We ran DFT (r2SCAN) on Hf2PdS6 (hafnium palladium sulfide) (P-1) (remark: doubtful) and found that its hole mass (harmonic mean over directions) is 1.176 m_e.
We ran v2-sregTM on Zr2TiSnO8 (zirconium titanium tin oxide) (C222) (remark: doubtful) and found that its hole mass (harmonic mean over directions) is 6.161 m_e.